{"formula": "near-interface N dangling bond back-bonded to three Ga atoms in Al₂O₃/GaN(0001)", "case": "1.2 Å into the GaN from interface 2, the N face, (000-1), of GaN against Al2O3", "xc": "HSE06", "remark": "one site in one model; this method failed its lab check on Si and SiC", "trap energy ET − EV for the 0/-1 transition, with respect to the GaN valence band [eV]": 1.28, "E_CBM(GaN) − ε(0/-1) [eV]": 1.93, "Et − Ev (0/-1), a-Al₂O₃ [eV]": 2.73, "E_CBM(a-Al₂O₃) − ε(0/-1) [eV]": 2.71}
{"formula": "a Ga dangling bond (backed by three N) with added OH near the interface of SiO2 on the polar faces of GaN", "case": "0.7 Å into the GaN from interface 1, the Ga face, (0001), of GaN against SiO2", "xc": "HISS", "remark": "one site in one model; a metastable level in HSE06; a lower structure may be missing; the defect moves or rebonds away from this site; the same calculation in HSE06 missed its lab check", "trap energy ET − EV for the +2/+1 transition, with respect to the GaN valence band [eV]": 3.05}
{"formula": "interstitial H near the interface of Si₃N₄ on the polar faces of GaN", "case": "5.4 Å into the GaN from interface 2, the N face, (000-1), of GaN against Si3N4, bonded to 1 Ga + 1 N at charge +1, bonded to 3 Ga at charge -1", "xc": "r²SCAN", "remark": "one site in one model; one charge is only metastable; the H stays a proton, with its electrons on the stack's own atoms; the same calculation in HSE06 missed its lab check", "trap energy ET − EV for the +1/0 transition, with respect to the GaN valence band [eV]": 2.78}
{"formula": "an N vacancy near the interface of pseudomorphic Al0.25Ga0.75N on GaN(0001)", "case": "1.6 Å into the GaN from interface 1, the Ga face, (0001), of GaN against Al0.25Ga0.75N", "xc": "TASK", "remark": "one site in one model; the same calculation in HSE06 missed its lab check", "trap energy ET − EV for the +1/0 transition, with respect to the GaN valence band [eV]": 2.66, "trap energy ET − EV for the 0/-1 transition, with respect to the GaN valence band [eV]": 2.71}